Task: estimate the r2SCAN+SOC result for ZnWN2 (No. 186) (remark: The undoped crystal's own electrons and holes change the coefficient by 10 μV/K or more up to 10¹⁹ per cm³ at 300 K, up to 10²⁰ at 600 K and up to 10²⁰ at 900 K, and the second set's often at heavier doping and lower temperature too. Those values, of which some even have their sign reversed, hang on the overlap, and on giving electrons and holes the same relaxation time. r2SCAN can close a real gap. HSE06 gives these bands a gap of 0.35 eV).
Answer: thermoelectric power of the undoped crystal at room temperature with density-of-states scattering 31 μV/K, thermoelectric power of the undoped crystal at 600 K with density-of-states scattering 38 μV/K and thermoelectric power of the undoped crystal at 900 K with density-of-states scattering 45 μV/K

Q: What does r2SCAN+SOC give for Ba2Ca2P2O (I4/mmm) (remark: The undoped crystal's own electrons and holes change the coefficient by 10 μV/K or more up to 10¹⁸ per cm³ at 900 K, and the second set's often at heavier doping and lower temperature too. Those values hang on the gap, and on giving electrons and holes the same relaxation time. r2SCAN usually makes a gap too narrow. HSE06 gives these bands a gap of 1.09 eV)?
A: The thermoelectric power of the undoped crystal at 600 K with density-of-states scattering is -391 μV/K and the thermoelectric power of the undoped crystal at 900 K with density-of-states scattering is -327 μV/K.